Computed values

free-standing 4-cation-layer film of hexagonal P-3m1 La2O3 with (10-10) faces, orientation referred to a 3.9 Å × 3.9 Å × 6.1 Å cell, 2×1 periodic cell, after adsorption of 2 H2O per 48 Å² on each face by LDA on r2SCAN+rVV10 geometries (remark: the same calculation in r2SCAN+rVV10 missed its lab check) => surface energy σ (mean of both faces, relative to the crystal and free H2O at 0 K) 0.0 J/m2
Pt(243) in Fm-3m, #225, off-cut from (111), not reconstructed by PBEsol (remark: not checked against measurements) => surface energy σ 2.1 J/m2 [lab value: Pt (Fm-3m): mean surface energy = 2.28 J/m² (solid at melting point)]
antipolar Pbca HfO2 (001) slab in vacuum (6 cation layers), Miller indices referred to a 10.0 × 5.2 × 5.0 Å cell, under -1.5% biaxial strain, clean surfaces by PBEsol on r2SCAN+rVV10 geometries (remark: not checked against measurements; it may have no barrier to the lower form; only metastable) => surface energy σ (mean of both faces, relative to the equally strained crystal) 1.8 J/m2, E − E_bulk(monoclinic P21/c, unstrained) 542.1 meV per cation, abs. face-to-face vacuum-level offset 0.00 eV
a free-standing (112) film of 8 cation layers cut from tetragonal (P42/nmc) Hf0.5Zr0.5O2, indexed on a 3.6 × 3.6 × 5.2 Å cell, Hf and Zr in alternate planes, with 5 H2O taken up on each face per 37 Å² cell by one-shot HSE06 on r2SCAN+rVV10 orbitals and geometries (remark: the same calculation in r2SCAN+rVV10 missed its lab check; it may have no barrier to the lower form; only metastable) => surface energy σ (mean of both faces, relative to the crystal and free H2O at 0 K) -0.6 J/m2
freestanding ZnO thin film with (0001) orientation and 6 cation layers derived from the wurtzite structure (P63mc), (2×2) cell, OH⁻(ads) on the (+) face, H⁺(ads) on the (−) face, 2 of each per 36 Å² by r2SCAN on r2SCAN+rVV10 geometries (remark: not checked against measurements) => surface energy σ (mean of both faces, relative to the crystal and free H2O at 0 K) 0.5 J/m2, E_rel (refs. bulk P63mc WZ and free H2O, 0 K) 92.2 meV per cation
freestanding SnO2 thin film with (001) surfaces and 10 cation layers derived from the orthorhombic α-PbO2-type structure (Pbcn), clean slab, indexed to a 4.7 × 5.7 × 5.2 Å bulk cell by PBEsol on r2SCAN+rVV10 geometries (remark: not checked against measurements) => surface energy σ (mean of both faces) 1.5 J/m2, E − E_bulk(rutile, P42/mnm) 297.5 meV per cation, energy of the parent bulk crystal relative to bulk rutile (P42/mnm) 42.4 meV per cation, abs. face-to-face vacuum-level offset 0.00 eV